{"formula": "the aqueous cleavage of the Si-N bond of Si(OH)3-NHSiH3 (a cluster model of silicon nitride) by HF with H3PO4", "case": "3 further explicit waters, etchant at 1 mol/L, its parts already together, associative path", "xc": "r2SCAN-D4/SMD//B3LYP-D4", "remark": "this method missed its lab check", "free energy ΔG of the reaction intermediate referenced to infinitely separated reactants (adduct, 25 °C) [kJ mol⁻¹]": -23.5}
{"formula": "the aqueous oxidation of the Si-H bond of Si(SiH3)2(OH)-H (a cluster model of silicon) by H2O2", "case": "3 further explicit waters, etchant at 1 mol/L, multistep oxidation", "xc": "LC-ωPBE-D3(BJ)/SMD//B3LYP-D4", "remark": "this method missed its lab check", "free energy ΔG of the reaction intermediate referenced to infinitely separated reactants (adduct, 25 °C) [kJ mol⁻¹]": 79.5, "G_rel of TS2 (H–O formation + Si–H scission + O–O scission + H transfer, 25 °C, zero at isolated reactants) [kJ mol⁻¹]": 145.8}
{"formula": "Si–Si bond cleavage in the silicon cluster model SiHF2-SiH3 by OH⁻ in the presence of N(CH3)4⁺ in aqueous solution", "case": "3 further explicit waters, etchant at 1 mol/L, its parts already together, associative path", "xc": "r2SCAN-D4/SMD//B3LYP-D4", "remark": "this method missed its lab check", "free energy ΔG of the reaction intermediate referenced to infinitely separated reactants (adduct, 25 °C) [kJ mol⁻¹]": -58.0, "ΔG(separated reactants → TS2) at 25 °C (H transfer with Si–Si bond breaking) [kJ mol⁻¹]": -3.8, "G(product complex) − G(separated reactants) at 25 °C [kJ mol⁻¹]": -167.2}